Computed values

At the GGA-PBE level, Ti2Zn5Rh (I4/mmm) shows a N(E) within ~0.4 eV of E_F of 0.800 states/eV per atom.
At the DFT-LDA level, a neutral Zr-on-Hf antisite in HfZr2AlC4 (Pmmm) (32-atom cell) shows a N(E) within ~0.4 eV of E_F of 0.374 states/eV per atom.
At the vdW-DF2 level, strontium digallide (P6/mmm) shows a N(E) within ~0.4 eV of E_F of 0.430 states/eV per atom.
According to DFT-LDA, ZrMo2 (I4_1/amd) (under -0.8% of biaxial strain in the (001) plane) has a N(E) within ~0.4 eV of E_F of 0.631 states/eV per atom.
According to r²SCAN+rVV10, a B substitutional on C (BC) (site 2 of 2) in Pb3C2Ge (P3m1) (25% B) has a N(E) within ~0.4 eV of E_F of 0.217 states/eV per atom.
At the DFT-LDA level, a neutral Ni monovacancy (VNi) in CoNiSi4 (R-3m) (24-atom cell) shows a N(E) within ~0.4 eV of E_F of 0.257 states/eV per atom.
At the WC level, CoTc (P4/mmm) shows a N(E) within ~0.4 eV of E_F of 1.208 states/eV per atom, a ΔH_mix from the Fm-3m end members Tc and Co of 6.904 meV per atom, an isotropically averaged Drude plasma energy of 7.043 eV, an ω_p (basal plane) of 7.430 eV, an intraband plasma energy for polarisation parallel to the c axis of 6.199 eV and an orientation-averaged ρλ product of 4.811 10⁻¹⁶ Ω m².
According to GGA-PBEsol, Hf2Ti3CN4 (R3m) has a N(E) within ~0.4 eV of E_F of 0.341 states/eV per atom.
At the GGA-PBEsol level, TiTaSi4 (P2_1/m) shows a N(E) within ~0.4 eV of E_F of 0.413 states/eV per atom.
According to GGA-PBEsol, a Na substitutional on Hf (NaHf) in HfZr2N3 (P-3m1) (11.1% Na) has a N(E) within ~0.4 eV of E_F of 0.280 states/eV per atom.
According to GGA-PBEsol, AlMo3C2N2 (P-3m1) has a N(E) within ~0.4 eV of E_F of 0.209 states/eV per atom.
At the DFT-LDA level, Si3GeSn2 (P3m1) shows a N(E) within ~0.4 eV of E_F of 0.105 states/eV per atom.
At the PBE+D3(BJ) level, P substituting for Te (site 4 of 4) in WMoTe4 (P21/m) (6.25% P) shows a N(E) within ~0.4 eV of E_F of 0.323 states/eV per atom.
At the GGA-PBE level, substitutional Cr (CrCo) in face-centered cubic cobalt (1 in 27) (remark: doubtful) shows a N(E) within ~0.4 eV of E_F of 1.148 states/eV per atom, a spin polarization P close to the Fermi level of -66.65 %, a total spin magnetic moment of the cell of 39.8 Bohr magnetons and a maximum local spin moment of 2.158 Bohr magnetons.
At the r2SCAN meta-GGA level, MnCoB4 (Pmm2) shows a N(E) within ~0.4 eV of E_F of 0.274 states/eV per atom.
According to r2SCAN meta-GGA, an Ag substitutional on Au (AgAu) in YAuZn4 (P6/mmm) (16.7% Ag) has a N(E) within ~0.4 eV of E_F of 0.368 states/eV per atom.